First-principles data

The reaction O-H* + Ru(EtCp)(NC4H4) → O-Ru(NC4H4)* + EtCpH (Ru(EtCp)(NC4H4) = (ethylcyclopentadienyl)(pyrrolyl)ruthenium) on OH-terminated amorphous SiO<sub>2</sub> (4.1 OH nm⁻²) (slab cell with a surface area of 1.45 nm²) was studied in optB88-vdW//r²SCAN+rVV10 (remark: not checked against measurements; one patch of a glass that a learned potential made; the reference surface relaxed to a lower form; the slab has a lower form), where its reaction energy (from the separated reactants to the adsorbed products) equals -0.31 eV, its reaction energy (from the separated reactants to the separated products) equals 2.01 eV, its reaction energy (from the separated reactants to the separated products, with the surface annealed) equals 1.46 eV and its desorption energy of the gaseous product equals 2.32 eV.
Within rev-vdW-DF2//r²SCAN+rVV10, the reaction ZnEt2 → ZnEt* + Et* (dissociative adsorption) on bare Ir(111) (1.02 nm² cell) (remark: not checked against measurements) is found to have a reaction energy (from the separated reactants to the product) of -2.39 eV and a reaction energy (from the separated reactants to the product, at the best site found) of -2.46 eV.
Within optB88-vdW//rev-vdW-DF2, the surface reaction CHCHCHCHCC(ads) + O(ads) → CCHCHCHCC(ads) + OH(ads) on Cu(111) (remark: not checked against measurements) is found to have a reaction energy (each species adsorbed separately) of -0.38 eV.
The reaction [C5H7O2]* + Mo(cht)(CO)3 → [C5H7O2]Mo(cht)(CO)2* + CO (Mo(cht)(CO)3 = tricarbonyl(cycloheptatriene)molybdenum) at a full inhibitor layer of acetylacetone (enol) (bound by Hacac + NH2* → C5H7O2* + NH3; 3.4 per nm²) on NH<sub>2</sub>/NH-terminated amorphous Si<sub>3</sub>N<sub>4</sub> (4.3 NH<sub>2</sub>/nm², 4.3 NH/nm²) (slab cell with a surface area of 1.16 nm²) was studied in ωB97M-V//r²SCAN+rVV10 (remark: not checked against measurements; its edge-sharing tetrahedra may be unusually reactive; one patch of a glass that a learned potential made; the slab has a lower form), where its reaction energy (from the separated reactants to the adsorbed products) equals 0.24 eV and its reaction energy (from the separated reactants to the separated products) equals 0.41 eV.
Within optB88-vdW//rev-vdW-DF2, H scission step AlH<sub>2</sub>(N(CH<sub>3</sub>)<sub>3</sub>)* → AlH(N(CH<sub>3</sub>)<sub>3</sub>)* + H* on the Al/Co termination of CoAl(110) (remark: this method puts whole depositions too far uphill) is found to have a reaction energy (each species adsorbed separately) of -0.36 eV.
Within optB88-vdW//rev-vdW-DF2, Ni(CH<sub>2</sub>CHCH)* → Ni* + CH<sub>2</sub>CHCH* on the Ni/Si-terminated NiSi(111) surface (remark: this method puts whole depositions too far uphill) is found to have a reaction energy (each species adsorbed separately) of -0.06 eV.
the surface reaction CH<sub>3</sub>C(CH)CHC(CH<sub>3</sub>)CH<sub>2</sub>O(ads) + O(ads) → CH<sub>3</sub>C(C)CHC(CH<sub>3</sub>)CH<sub>2</sub>O(ads) + OH(ads) on Ru(0001) was studied in r²SCAN+rVV10//rev-vdW-DF2 (remark: not checked against measurements), where its reaction energy (each species adsorbed separately) equals 0.37 eV.
the surface reaction CHCHNH<sub>2</sub>_ads → CHCHNH_ads + H_ads on NiAl(110), Al/Ni termination was studied in rev-vdW-DF2 (remark: not checked against measurements), where its reaction energy (each species adsorbed separately) equals -0.29 eV.
The reaction H* + H* → H2(g) (recombinative desorption) at neighbouring atoms of two dimers in one row (Si-H and Si-H) on otherwise clean Si(001)-2×1 in which one C atom replaces the first atom's dimer partner (lateral cell area of 2.36 nm²) was studied in rev-vdW-DF2//r²SCAN+rVV10 (remark: not checked against measurements), where its reaction energy (to the separated products) equals 1.41 eV, its reaction energy (to the adsorbed products, before desorption) equals 1.42 eV and its desorption energy of the gaseous product equals -0.02 eV.
Within rev-vdW-DF2, the elementary step H* + Ru(CH3CH(CH2)CH3)F4* → CH3CH(CH3)CH3* + RuF4* on RuAl(100) (Al termination) (remark: this method puts whole depositions too far uphill) is found to have a reaction energy (each species adsorbed separately) of -0.41 eV.
Within rev-vdW-DF2, *WBr5 + *Zn → *WBr4 + *ZnBr on W(110) (remark: this method puts whole depositions too far uphill) is found to have a reaction energy (each species adsorbed separately) of -0.60 eV.
The reaction OH* + nPrCOOH → C4H7O2* + H2O (nPrCOOH = butanoic acid) on OH-terminated amorphous Al<sub>2</sub>O<sub>3</sub> (7.2 OH nm⁻²) (slab cell with a surface area of 1.11 nm²) was studied in r²SCAN+rVV10 (remark: not checked against measurements; one patch of a glass that a learned potential made; other bonds change too; the slab has a lower form), where its reaction energy (from the separated reactants to the separated products) equals -0.76 eV and its desorption energy of the gaseous product equals 0.38 eV.
Within r²SCAN+rVV10//rev-vdW-DF2, SiClN(CH<sub>3</sub>)<sub>2</sub>* → N(CH<sub>3</sub>)<sub>2</sub>* + SiCl* on Si-terminated TaSi<sub>2</sub>(10-12) (remark: not checked against measurements) is found to have a reaction energy (each species adsorbed separately) of -0.26 eV.
The reaction B-C + NH3 → B-NH2 + H-C of one molecule with one B-C bond in a-SiBCN (8 at.% H, Si<sub>28</sub>B<sub>24</sub>N<sub>54</sub>C<sub>8</sub>H<sub>10</sub> supercell) (for one typical 1.57 Å bond joining the target B (neighbors: 2 N, 1 C) to the leaving C (neighbors: 2 B, 2 Si, angles to this bond 108°, 113° and 114°)) was studied in PBE0-D3(BJ) on r²SCAN+rVV10 geometries (remark: the same calculation in r2SCAN+rVV10 missed its lab check on reaction energies; the glass is a bond-switching model; this glass's gap and easiest reactions may be those of defects), where its reaction energy (from the free gas and the empty glass, negative if favourable) equals -0.09 eV.
Within rev-vdW-DF2, the reaction Rh(CF3C(O)CC(CF3)O)(CO)2* → Rh(CO)2* + CF3C(O)CC(CF3)O* on Rh(111) (remark: this method puts whole depositions too far uphill) is found to have a reaction energy (each species adsorbed separately) of 0.03 eV.
Within rev-vdW-DF2//r²SCAN+rVV10, the reaction H* + Br* → HBr(g) (recombinative desorption) at the two atoms of one dimer (Si-H and Ge-Br) on otherwise clean Si(001)-2×1 (2.36 nm² cell) (remark: not checked against measurements) is found to have a reaction energy (to the separated products) of 2.21 eV.
The reaction O-H* + O-HfCl3* → (O)2HfCl2* + HCl (later ligand exchange; following O-H* + HfCl4 → O-HfCl3* + HCl; the grafted Hf is bonded to two O and one OH of the surface) on hydroxylated monoclinic ZrO<sub>2</sub>(001) with 7.5 bridging OH/nm² (lateral cell area of 1.07 nm²) was studied in RPBE//r²SCAN+rVV10 (remark: not checked against measurements), where its reaction energy (to the separated products) equals 1.58 eV, its reaction energy (to the separated products, at the best site found) equals 0.93 eV, its reaction energy (to the adsorbed products, before desorption) equals 1.51 eV and its desorption energy of the gaseous product equals 0.07 eV.
Within HSE06-D3(BJ)//r²SCAN+rVV10, the reaction Ru(acac)2(CO)2 → Ru(acac)2(CO)* + CO (Ru(acac)2(CO)2 = bis(acetylacetonato)dicarbonylruthenium) on Cu<sub>2</sub>O(100) with bridging OH at an areal density of 5.6/nm², standing in for copper's native oxide (slab cell with a surface area of 1.43 nm²) (remark: not checked against measurements) is found to have a reaction energy (from the separated reactants to the adsorbed products) of -0.04 eV, a reaction energy (from the separated reactants to the separated products) of -0.18 eV and a desorption energy of the gaseous product of -0.14 eV.
TiBr<sub>4</sub>* → TiBr<sub>3</sub>* + Br* on the Al-terminated Al<sub>3</sub>Ti(110) surface was studied in optB88-vdW//rev-vdW-DF2 (remark: this method puts whole depositions too far uphill; the program warned about an electronic state), where its reaction energy (each species adsorbed separately) equals 0.18 eV.
cleavage of hydrogen from surface-bound CH<sub>3</sub>CC, with CH<sub>2</sub>CC and H both staying adsorbed, on θ-CuAl<sub>2</sub>(001) terminated by aluminum was studied in RPBE//rev-vdW-DF2 (remark: not checked against measurements; the surface itself rearranges), where its reaction energy (each species adsorbed separately) equals 0.15 eV.
the surface reaction Al(N(CH<sub>3</sub>)<sub>2</sub>)Br(ads) → AlBr(ads) + N(CH<sub>3</sub>)<sub>2</sub>(ads) on Al<sub>3</sub>Sc(111) with Al/Sc termination was studied in r²SCAN+rVV10//rev-vdW-DF2 (remark: this method puts whole depositions too far uphill), where its reaction energy (each species adsorbed separately) equals 0.30 eV.
the Al(CH<sub>3</sub>)<sub>3</sub>* → Al(CH<sub>3</sub>)<sub>2</sub>* + CH<sub>3</sub>* step on the Al-terminated (110) facet of γ-TiAl was studied in RPBE//rev-vdW-DF2 (remark: this method puts whole depositions too far uphill), where its reaction energy (each species adsorbed separately) equals -0.05 eV.
Within r²SCAN+rVV10//rev-vdW-DF2, the reaction C2H6* → 2 CH3* on Si-terminated C54-TiSi2(111) (remark: not checked against measurements) is found to have a reaction energy (each species adsorbed separately) of -0.06 eV.
Within RPBE//rev-vdW-DF2, the elementary step cyclo-CH(SiI<sub>3</sub>)CHCHCHCH* → (Cp)* + SiI<sub>3</sub>* on the Si termination of IrSi(011) (cell axes b < a < c) (remark: not checked against measurements) is found to have a reaction energy (each species adsorbed separately) of -0.58 eV.